First-principles data

According to LDA, LaAlSn₂ [P3̄m1, trigonal] has an energy of formation of -0.43 eV per atom.